Simulation summary

Crystal; Space group; Case; Method; Remark; Formation energy at the VBM for charge state 0 [eV]
tetragonal ordered Ga₀.₅Al₀.₅Sb; P4̄m2, #115; Si-for-Sb substitution, an ordered alloy, in the growth that favours it most, with chemical potentials relative to the elements of 0 eV for Si and -0.41 eV for Sb; r2SCAN+rVV10 with HSE06 band edges + a hydrogenic model with r2SCAN's band mass; not checked against measurements; 0.91
orthorhombic ordered Mg₀.₅Zn₀.₅O; Pmc2₁, #26; Al-for-Mg substitution, an ordered alloy, in the growth that favours it most, with chemical potentials relative to the elements of -3.57 eV for Al and -2.66 eV for Mg; r2SCAN with HSE06 band edges + a hydrogenic model with r2SCAN's band mass; "the host itself is unstable; the chemical potentials are unsure; not checked against measurements"; 0.69